First-principles data

With optB88-vdW, we obtain for tetragonal IrZrAs (P4/nmm, tetragonal) (remark: doubtful: it includes the strain energy of another functional's geometry) a total energy with respect to the F-43m-ordered phase of 392.5 meV/atom.
Calculations on tetragonal InCuPdZr (P4/nmm, tetragonal) with r²SCAN (remark: doubtful) yield a total energy with respect to the F-43m-ordered phase of 2.106 meV/atom.